Calculated properties

La$_2$Si$_2$O$_7$ (amorphous), reaction Si-O + HBr → Si-Br + H-O of one molecule with one Si-O bond, at a single typical bond 1.66 Å long, where the attacked silicon has 4 Si–O bonds and the leaving oxygen has 2 O–Si bonds 118° apart, ahead of the molecule's arrival by r2SCAN+rVV10 (remark: a learned potential made the glass) → partial charge of the attacked silicon from Bader analysis 3.21 e, leaving O Bader charge -1.65 e